{"formula": "amorphous In-Ga-O with In:Ga = 2:1", "case": "O atom (bonded to 2 In and 1 Ga; 3.96 Å from the defect) at an O vacancy (charge 0; the missing O was bonded to 2 In and 1 Ga; nearest metals In at 1.7 Å, In at 1.9 Å, Ga at 2.0 Å, In at 3.6 Å and In at 3.8 Å)", "xc": "r²SCAN", "remark": "not checked against measurements; a learned potential made the glass; with the core hole its sign may differ", "O 1s binding energy shift without final-state effects, relative to the O average in the defect-free film [eV]": -0.24, "initial-state chemical shift of the O 1s XPS binding energy from the same atom's defect-free value [eV]": 0.23}